Simulation summary

## Y on Ti's site in amorphous Ti42C17N41, mean over sites
PBEsol on r2SCAN geometries results
remark: not checked against measurements; a learned potential made the glass; some hops end in hardly any well; sites were chosen for an easy hop of the host's atom
jump barrier into an adjacent titanium vacancy: 0.63 eV

## H interstitial in an amorphous Ga-Zn mixed oxide (Ga:Zn = 2:1 by moles of metal), sample-averaged
HSE06 (relaxed in HSE06) results
remark: a learned potential made the glass; not checked against measurements; the RPA puts such levels lower in energy
(+1/-1) CTL below the CBM (minimum-energy site for each charge, hydridic H only at -1): -0.17 eV
energy of the conduction band minimum relative to the (+1/-1) transition level, between each charge state's most favourable site: -0.05 eV

## zinc-blende Si₀.₅Ge₀.₅ in F4̄3m, Hg_Si center, ordered alloy, ground-state structure in each charge state
DFT-HSE06 results
remark: not checked against measurements
minimum eigenvalue of the elastic dipole tensor P(q = -1), electron chemical potential at the VBM (positive for a defect that expands the host): 0.7 eV
elastic dipole P_mid (intermediate eigenvalue, positive for outward expansion of the crystal), charge -1, EF = VBM: 8.5 eV
highest elastic dipole principal value for the defect with charge -1, Fermi level at the top of the valence band (expansion positive): 8.5 eV

## gas-phase reaction YCl3(SMe2) → YCl3 + Me2S
r2SCAN-D4//PBE0-D3(BJ) results
remark: not checked against measurements
bond strength as the dissociation enthalpy at T = 298 K: 122.2 kJ/mol

## gas-phase dissociative electron attachment e⁻ + BMe(OiPr) → B(OiPr) + CH3⁻
CCSD(T)//ωB97X-D3(BJ) results
remark: not checked against measurements
thermochemical reaction threshold ΔE(0 K): 2.23 eV

## reaction AlH(N(CH3)2)2* → Al(N(CH3)2)2* + H* on Al-terminated γ-TiAl(110)
RPBE//rev-vdW-DF2 results
forward barrier Ea,fwd, referenced to the adsorbed reactant: 0.29 eV
transition-state energy relative to the gas-phase reactant: -1.34 eV

## the aqueous cleavage of the Si-O bond of Si(OSiH3)(OH)2-OSiH3 (a cluster model of SiO2) by HF, 3 further explicit waters, etchant at 1 mol/L, associative path
ωB97M-V/SMD//B3LYP-D4 results
remark: this method missed its lab check
Eel(reactant complex) − Eel(separated reactants): -38.4 kJ/mol
E_elec rel. to isolated reactants (TS1, Si-F formation, 2 × H transfer): -10.6 kJ/mol
ΔEel (separated reactants → INT1 adduct): -35.3 kJ/mol
ΔE(TS2, H transfer) relative to separated reactants: -23.0 kJ/mol
Eel(INT2, adduct) − Eel(separated reactants): -29.4 kJ/mol
E_elec(TS3, Si–O cleavage) − ΣE_elec(isolated reactants): -26.8 kJ/mol

## [GaBr(H₂O)₅]²⁺(aq), oct., spin mult. 1
B3LYP-D4/C-PCM with no outer waters results
O-H bond distance (most positive H): 0.974 angstrom
ZPE: 333.5 kJ/mol
number of atoms directly bonded to the gallium atom: 6

## amorphous Si₃N₄ with surface densities of 4.3 NH₂ and 4.3 NH per nm², MoO2Cl2 adsorbed on a full inhibitor layer of butyltrihydroxysilane (bound by Si(nBu)(OH)3 + NH2* → SiC4H11O3* + NH3; 3.4 per nm²), cell footprint 1.16 nm²
HSE06-D3(BJ)//r2SCAN+rVV10 results
remark: not checked against measurements; one patch of a glass that a learned potential made; the slab has a lower form
molecular ΔE_ads (negative for binding): -0.58 eV

## rutile GeO₂ in P4₂/mnm, F_O-V_Ge, charge -2, spin 1/2, about Cs symmetry, nucleus: Ge with 6 O at 1.86 to 1.91 Å, 1.91 Å from the atom with the most spin
DD-PBE0 on HSE06 geometries results
remark: the isotropic part lacks core polarization
isotropic ⁷³Ge hyperfine constant: 11.0 MHz
uniaxial part (A∥ − A_iso)/2 of the Ge-73 hyperfine tensor: 0.27 MHz

## Ru₂P in Pnma, r²SCAN geometry, b < a < c setting
LAK + Boltzmann transport with a constant mean free path results
remark: the same calculation in r2SCAN missed its lab check; a component's sign depends on the scattering that is assumed
ordinary RH at 295 K (H ∥ a, low-field limit, negative if electron-like): 3.69 ×10⁻¹⁰ m³/C
ordinary Hall effect (OHE) coefficient in a weak b-axis magnetic field at 295 K (negative for electrons): -2.61 ×10⁻¹⁰ m³/C
ordinary weak-field Hall coefficient at 295 K with the field along the c axis (negative for electron-like carriers): -1.28 ×10⁻¹⁰ m³/C
ordinary ⟨RH⟩ (295 K, B → 0, orientation average): -0.064 ×10⁻¹⁰ m³/C

## bare GaN(10-10), C atom (in C2H3O2; bonded to 2 O and C) of reacted acetic acid (split into C2H3O2 (on Ga) and H (on N)), coverage 1.01 per nm²
r2SCAN on r2SCAN+rVV10 geometries results
remark: other products may be lower; less sure, as electrons probably drifted into a level that the hole pulls down
atoms-in-molecules (AIM) charge on C with the core vacancy present and its charge counted: 0.44 e
change in adsorbate Bader electron population from the ground state to the core-hole state (overestimates electron transfer): 0.50

## In₂O₃ with an amorphous structure, O atom (neighbours In at 2.08 Å (which has 5 O), In at 2.14 Å (5 O), In at 2.23 Å (5 O), In at 2.26 Å (6 O)), sample 3, generated by quenching, no defect introduced, smeared by 1 eV, energy axis anchored to the peak position measured for ZnO
r2SCAN with a full core hole results
remark: not checked against measurements; a learned potential made the glass
O K-edge XANES peak height (absolute cross section, peak 1 of 3): 1.10 Mb
maximum cross-section σ_max of O K-edge absorption peak 2 of 3: 0.78 Mb
maximum cross-section of the 3rd of 3 peaks in the O K-edge absorption spectrum: 0.34 Mb

## gaseous VCl3(hmds), hmds: bis(trimethylsilyl)amido
ωB97M-V//PBE0-D3(BJ) results
multiplicity (2S + 1) of the ground state: 2

## isolated slab of 6 cation layers cut parallel to the (100) plane of β-Ga₂O₃ (space group C2/m), Miller indices referred to a 12.2 × 3.0 × 5.8 Å cell, under +2% biaxial strain, clean surfaces
r2SCAN+rVV10 results
remark: not checked against measurements
in-plane stress σ along the 3.10 Å cell vector (bulk reference at the same strain, + tensile, − compressive): 5.25 GPa
in-plane stress perpendicular to the 3.10 Å cell edge in the bulk crystal at the same strain (tensile positive): 4.30 GPa
magnitude of the in-plane shearing stress parallel to the cell's 3.10 Å side in a bulk crystal under identical strain: 0.00 GPa
tensile surface stress along the 3.10 Å in-plane lattice vector (compression negative): 3.62 N/m
surface stress σs perpendicular to the 3.10 Å cell vector (negative if compressive): 2.24 N/m
absolute shear surface stress along the 3.10 Å lattice vector: 0.00 N/m

## electron-impact ion-pair formation from gas-phase WOCl giving WO⁺ and Cl⁻
r2SCAN-D4//ωB97X-D3(BJ) results
remark: not checked against measurements
thermochemical reaction threshold ΔE(0 K): 8.98 eV